Formula & Space group & System & Method & Remark & Result \\
\hline
Si(111), with one OH on each top Si atom & - & band of the Hf-O stretch of O bonded to Hf and Si (mixed with the motion of the slab's own bonds; one mode per cell) at the reacting site after the step O-H* + HfCl4 → O-HfCl3* + HCl, 1.2 nm² cell & rev-vdW-DF2 & not checked against measurements; an idealized termination; the product may have lower forms & infrared intensity (per cell, field normal to the surface) 2.7 km/mol \\
CH$_3$CH$_2$OH* → CH$_3$CHOH* + H* on Ru(0001) with 2.9 trimethylenemethane units per nm² preadsorbed & - & 1.02 nm² cell, tmm: trimethylenemethane & harmonic transition-state theory on r2SCAN+rVV10//rev-vdW-DF2 & the same calculation in rev-vdW-DF2 missed its lab check on clean surfaces' barriers & log10 of the forward rate constant in s⁻¹ (200 °C) 0.2; log10 of the forward rate constant in s⁻¹ (300 °C) 2.0; log10 of the forward rate constant in s⁻¹ (400 °C) 3.3; log10 of the backward rate constant in s⁻¹ (300 °C, per site at unit coverages) 5.3; log10 of the reaction probability per collision from the gas (300 °C, if the layer doesn't block it) -10.5 \\
monoclinic gallium sesquioxide & - & ($\mathrm{Mg_{Ga}}$ + $\mathrm{Ca_{Ga}}$) complex, lowest-energy configuration for each charge state & HSE06 & the pair may not be bound; not checked against measurements & relaxation volume (charge -1, Fermi level at the valence band top) 17.1 Å³; relaxation volume (charge -1, Fermi level at the conduction band bottom) 9.7 Å³ \\
α-Al$_2$O$_3$(0001) bearing 15.3 bridging OH per nm² (hydroxylated) & - & reaction O-H* + O-Al(iBu)2* → (O)2Al(iBu)* + isobutane (later ligand exchange; following O-H* + Al(iBu)3 → O-Al(iBu)2* + isobutane; the grafted Al is bonded to one O and one OH of the surface), 1.37 nm² supercell & r2SCAN+rVV10 & - & H-C distance at the transition state (a bond that the reaction forms) 1.28 Å; O-H distance at the transition state (a bond that the reaction breaks) 1.38 Å; Al-C distance at the transition state (a bond that the reaction breaks) 2.23 Å; lower bound on the transition state's imaginary frequency 790 cm-1 \\
sinoite (disilicon dinitride oxide) & - & ($\mathrm{O_{N}}$ + $\mathrm{C_{N}}$) complex, charge +1, spin 1/2, about C1 symmetry, nucleus: O with 3 Si at 1.76 to 1.80 Å, part of the defect, 2.8 Å from the atom with the most spin & HSE06 & - & principal ¹⁷O hyperfine value (smallest in size) 1.48 MHz; principal ¹⁷O hyperfine value (middle in size) 1.75 MHz; principal ¹⁷O hyperfine value (largest in size) 2.14 MHz; core-polarization part of the isotropic ¹⁷O hyperfine coupling -0.09 MHz \\
freestanding (011)-oriented Hf$_{0.5}$Zr$_{0.5}$O$_2$ thin film 8 cation layers thick, cut from the ferroelectric orthorhombic Pca2_1 phase & - & polarized along c, alternating planes of hafnium and zirconium, 3 oxygen per 37 Å² of each face exchanged for 2 fluorine apiece & r2SCAN+rVV10 & not checked against measurements; includes the effect of the field from its faces' net charge & energy relative to the bulk monoclinic (P21/c) phase and free HF and H2O at 0 K -181.8 meV per cation \\
cluster of 2 magnesium atoms on hydroxylated monoclinic HfO$_2$($\bar{1}$11) with terminal and bridging OH densities of 2.3 and 2.3 per nm² & - & most favorable adsorption geometry found, cluster unreacted with the surface & rev-vdW-DF2 & the same calculation in r2SCAN+rVV10 missed its lab check; may include a change of the surface itself & binding energy per atom against isolated adatoms (positive if bound) 0.17 eV; energy to detach one atom as an isolated adatom 0.34 eV; energy per atom relative to the bulk metal 0.63 eV; binding energy per atom against free atoms (positive if bound) 0.74 eV \\
electrode reaction [Cu(C$_6$H$_5$O)(H$_2$O)$_5$]⁺ + e⁻ ⇄ [Cu(C$_6$H$_5$O)(H$_2$O)] + 4H$_2$O (aqueous) & - & ligand, in any protonation state: phenolate & LC-ωPBE-D3(BJ)/SMD//B3LYP-D4 with no outer waters and a literature proton hydration energy & the same calculation in ωB97M-V/SMD missed its lab check; the method's mean absolute error on like measurements is 0.44 V & standard reduction potential vs SHE 0.78 V \\
amorphous mixed oxide of indium, gallium and zinc in the atomic proportions 1:2:1 & - & In atom (neighbours O at 2.10, 2.15, 2.15, 2.18, 2.20 and 2.27 Å; nearest metal In at 3.17 Å; 4.59 Å from the defect) at an O vacancy holding one H (charge 0; as H on metal; the missing O was bonded to 1 In, 2 Ga and 1 Zn; nearest metals Ga at 1.8 Å, In at 1.9 Å, Zn at 2.6 Å, Ga at 2.6 Å and In at 3.6 Å) & r2SCAN & not checked against measurements; a learned potential made the glass; this method's Ga and In couplings were 30 to 70% too small in two measured radicals; the isotropic part lacks core polarization; this form is never the stable one in HSE06 & isotropic ¹¹⁵In hyperfine coupling 91.9 MHz; principal ¹¹⁵In hyperfine value (smallest in size) 88.6 MHz; principal ¹¹⁵In hyperfine value (middle in size) 89.2 MHz; principal ¹¹⁵In hyperfine value (largest in size) 98.0 MHz \\
bromellite (beryllium monoxide) & - & ($\mathrm{H_{i}}$ + $\mathrm{F_{O}}$) complex, net charge -2 e & r2SCAN & such values missed their lab check, which had only other elements; functionals differ on Be's initial-state shifts & initial-state Be 1s binding-energy shift from the perfect crystal (one atom 1.2 Å from the defect's centre, the lower in value of 2 sorts there) -1.15 eV; initial-state Be 1s binding-energy shift from the perfect crystal (one atom 1.2 Å from the defect's centre, the higher in value of 2 sorts there) -1.08 eV; initial-state Be 1s binding-energy shift from the perfect crystal (one atom 2.0 Å from the defect's centre) -1.27 eV; initial-state Be 1s binding-energy shift from the perfect crystal (one atom 2.3 Å from the defect's centre) -1.77 eV; initial-state Be 1s binding-energy shift from the perfect crystal (one atom 2.4 Å from the defect's centre) -0.98 eV; initial-state Be 1s binding-energy shift from the perfect crystal (one atom 2.5 Å from the defect's centre) -1.88 eV \\
α-phase AlF$_3$(11$\bar{2}$0) & - & reaction Al* + 3 F* + TMEDA(g) → Al vacancy + AlF3(TMEDA)(g) (TMEDA = tetramethylethylenediamine) at a top Al atom (originally bonded to 5 F), 1.39 nm² surface cell & RPBE//r2SCAN+rVV10 & not checked against measurements & overall reaction energy per atom removed 0.91 eV \\
4H-carborundum & P6$_3$mc & $\mathrm{Rh_{Si}}$ center, 4H polytype, charge 0, spin 1/2, on the hexagonal site of Si, about Cs symmetry, nucleus: C with 3 Si at 1.86 to 1.89 Å and 1 Rh at 1.98 Å, 1.98 Å from the atom with the most spin & HSE06 & - & isotropic ¹³C hyperfine coupling a 1.01 MHz; axial ¹³C hyperfine coupling b (A∥ = a + 2b) 5.86 MHz; net spin on the atom (in its Voronoi cell) 0.057 electrons; net s spin on the atom (in its PAW sphere) 0.001 electrons; net p spin on the atom (in its PAW sphere) 0.022 electrons \\
BaZrO3 & Pm-3m & cubic perovskite structure, in tension along [111], other stresses relaxed & r2SCAN & past the first instability in r2SCAN & transverse strain (along [1-10], at 52.5% tensile strain) -7.1 %; transverse strain (along [1-10], at 55% tensile strain) -7.3 %; transverse strain (along [1-10], at 57.5% tensile strain) -7.4 % \\
zinc-blende InP & F-43m & P on In's site next to Si on In's site, charge +1 & r2SCAN & such values missed their lab check, which had only other elements; one k-point can split like atoms by about 0.3 eV & initial-state P 2p binding-energy shift from the perfect crystal (one atom 1.2 Å from the defect's centre) -0.12 eV; initial-state P 2p binding-energy shift from the perfect crystal (one atom 2.3 Å from the defect's centre) 1.66 eV; initial-state P 2p binding-energy shift from the perfect crystal (mean over 2 atoms 3.2 Å from the defect's centre, the lower in value of 2 sorts there) 0.59 eV; initial-state P 2p binding-energy shift from the perfect crystal (mean over 2 atoms 3.2 Å from the defect's centre, the higher in value of 2 sorts there) 0.90 eV; initial-state In 3d binding-energy shift from the perfect crystal (mean over 2 atoms 3.4 Å from the defect's centre, the lower in value of 2 sorts there) 0.18 eV; initial-state In 3d binding-energy shift from the perfect crystal (mean over 2 atoms 3.4 Å from the defect's centre, the higher in value of 2 sorts there) 0.62 eV \\
cubic La2O3 & Ia-3 & interstitial Ta & DD-RSH-CAM & a lower state may be missing; an unsure finite-size correction; a charge may not be stable; this method missed its lab check on levels & zero phonon line (hole capture at charge +4) 4.23 eV; relaxation energy (hole capture at charge +4) 1.32 eV; mean phonon energy (hole capture at charge +4) 61 meV; lower bound on the Huang Rhys factor (hole capture at charge +4) 21.5; classical barrier to nonradiative capture (hole capture at charge +4) 1.61 eV; emission peak if radiative (hole capture at charge +4) 2.91 eV \\
transfer of one iodine atom from SiH$_2$I$_2$* to the surface, leaving SiH$_2$I*, on Co/Si-terminated CoSi(100) with Si preadsorbed at an areal density of 13.7 nm⁻² & - & surface cell area 1.17 nm² & harmonic transition-state theory on rev-vdW-DF2 & this method missed its lab check on clean surfaces' barriers & log10 of the forward rate constant in s⁻¹ (200 °C) 9.5; log10 of the forward rate constant in s⁻¹ (300 °C) 10.0; log10 of the forward rate constant in s⁻¹ (400 °C) 10.3; log10 of the backward rate constant in s⁻¹ (300 °C, per site at unit coverages) -0.5; log10 of the reaction probability per collision from the gas (300 °C) -1.7 \\
V_N–2F complex near the Al$_2$SiO$_5$/GaN(0001) interface & - & Al$_2$SiO$_5$/GaN interface 1, gallium-polar (0001) orientation of the GaN, 1.5 Å into the GaN & HISS & one site in one model; the defect moves or rebonds away from this site; not checked against measurements & binding energy (positive if bound) relative to 2 free F atoms (charge +1 before and after) 9.19 eV \\
Al3Sc & Pm-3m & L12 structure, under a constant hydrostatic pressure of 4 GPa, in tension along [111], other stresses relaxed, stress and strain counted from the hydrostatic state & PBEsol & - & true tensile stress (at 15% tensile strain) 18.8 GPa \\
clean C54-TiSi$_2$(001) slab & - & surface Ti atom (bonded to 8 Si, and to N of the adsorbate; 0.2 Å above the adsorbate-free surface's top heavy atom) beside intact adsorbed Zr(NMe2)4, surface coverage 0.64 nm⁻² & r2SCAN on r2SCAN+rVV10 geometries & the thin slab distorts; the surface is metastable, as it has a lower form; a bond of the surface opens & Bader charge of Ti (ground state) 1.35 e; Bader charge of Ti (with the core hole, counting its charge) 0.95 e \\
amorphous In-Zn oxide (In:Zn = 5:1) & - & In atom (bonded to 6 O; 3.62 Å from the defect) at an O vacancy (charge +2; the missing O was bonded to 4 In; nearest metals In at 2.1 Å, In at 2.4 Å, In at 2.6 Å, In at 3.1 Å and In at 3.1 Å) & HSE06 on r2SCAN geometries & such values missed their lab check, which had only other elements; a learned potential made the glass & quadrupole coupling C_Q of ¹¹⁵In -242 MHz \\
elementary step SiClI$_3$* → SiI$_3$* + Cl* on Si-terminated MoSi$_2$(10$\bar{1}$1) (hexagonal phase) & - & - & RPBE//rev-vdW-DF2 & the surface itself rearranges; the reactant is unbound in this method, so this means little & activation barrier from the adsorbed reactant 1.06 eV \\
O interstitial in amorphous In-Ga-Zn-O (In:Ga:Zn = 1:1:4) & - & - & HISS & a learned potential made the glass; not checked against measurements; it may sooner change its charge at some sites; a lower hop is often missed & standard deviation over sites of the lowest single-hop barrier (charge -2, the spare oxide ion moves on) 0.29 eV \\
bilayer of BiTeI (I-Bi-Te from the bottom) on BiTeI (Te-Bi-I from the bottom) midway between AbC AbC and AbC BcA stacking & - & stacking sequence read from the bottom up, capital letters denote anions & HSE06-D3(BJ) on r2SCAN+rVV10 geometries & not checked against measurements; sensitive to the layer spacing, which this method didn't relax & energy relative to AbC AbC stacking 28.78 meV per unit cell \\
clean TiO$_2$-terminated tetragonal SrTiO$_3$(001) surface after substitution of 0.8 O nm⁻² by 2 F each & - & reaction O(surface) + F2(g) → 2 F(surface) + 1/2 O2(g), 1.21 nm² surface cell & RPBE//r2SCAN+rVV10 & not checked against measurements & mean reaction energy (from zero up to this coverage) -5.21 eV \\